DFT results

NiHfGe (space group Pnma, no. 62), (100) slab, thickness t = 6.4 Å by r2SCAN+rVV10 → vacuum work function 4.6 eV
TiIrCoGe (space group I-4m2), (100) surface, 3.8 Å film by HISS → vacuum work function 3.5 eV
Cu5Sn (space group Cmmm), (100) surface, 5.7 Å film by DFT-r2SCAN → vacuum work function 4.6 eV
In2Rh (space group Fm-3m, no. 225), (111) slab, thickness t = 7.2 Å by HISS → vacuum work function 4.2 eV
Zn2Y2Ca, thin (100)-oriented layer, roughly 12 angstroms thick, using the ordered phase's crystallographic axes by vdW-DF-C09 → vacuum work function 2.6 eV
Os2YSi2 (space group I4/mmm, no. 139), (100) slab, thickness t = 6.2 Å by DFT (LDA) → vacuum work function 4.7 eV
Al5Ni4Ru (space group C2/m, no. 12), (100) slab, thickness t = 11.8 Å by HISS → vacuum work function 4.2 eV
IrSn4 (space group Ccce), (010) surface, 17.2 Å film by DFT-HSE06 → vacuum work function 4.5 eV
Sr2PdZn (space group R3m), (11-20) surface, 8.8 Å film by r2SCAN+SOC → vacuum work function 2.8 eV
AlCo2Ti (space group Imm2, no. 44), (100) slab, thickness t = 4.6 Å by DFT-r2SCAN (remark: doubtful) → vacuum work function 4.0 eV
RuZr5 (space group C2/m, no. 12), (100) slab, thickness t = 10.2 Å by DFT-HSE06 → vacuum work function 3.3 eV
TiRh2 (space group Cmmm), (100) surface, 7.6 Å film by r2SCAN+SOC → vacuum work function 4.5 eV
Cu3Ni4Co (space group P3m1, no. 156), (11-20) slab, thickness t = 6.2 Å by DFT-HSE06 (remark: doubtful) → vacuum work function 4.2 eV
SrLa2P (space group R3m), (11-20) surface, 8.1 Å film by r2SCAN+rVV10+SOC → vacuum work function 2.7 eV
CrB-type niobium monoboride (space group Cmcm, no. 63), (100) slab, thickness t = 4.9 Å by optB88-vdW → vacuum work function 4.2 eV; vs lab value: NbB (Cmcm): work function 3.61 eV (298 K)
Hf2VS4Se2 (space group C2/m), sheet, 2 layers by optB86b-vdW → vacuum work function 5.9 eV
In2Ir3V (space group P4/mmm, no. 123), (101) slab, thickness t = 5.6 Å by DFT-r2SCAN → vacuum work function 4.3 eV
SnCuZr (space group Pnma, no. 62), (010) slab, thickness t = 8.6 Å by OFR2 → vacuum work function 4.1 eV
TiW2HfO8 (space group Immm, no. 71), (001) slab, thickness t = 6.9 Å by BEEF-vdW → vacuum work function 5.6 eV
Pt2MnSc (space group I4/mmm, no. 139), (100) slab, thickness t = 4.1 Å by TM → vacuum work function 4.1 eV
Al3NiSc3Si2 (space group P-62m, no. 189), (10-10) slab, thickness t = 22.7 Å by DFT-r2SCAN → vacuum work function 3.4 eV
YCu4Al2 (space group I4/mmm), (101) surface, 4.0 Å film by DFT-PBEsol → vacuum work function 4.7 eV
Sc2SbS (space group Pnma), (001) surface, 13.1 Å film by SCAN+rVV10 → vacuum work function 2.6 eV
Bi2SnHg (space group Fm-3m, no. 225), (110) slab, thickness t = 5.4 Å by DFT-PBEsol (remark: doubtful) → vacuum work function 4.1 eV